First-principles data

We ran r2SCAN meta-GGA on the (01-18) surface of Zr2B2C [R-3m] and found that its surface energy is 2.8 J/m².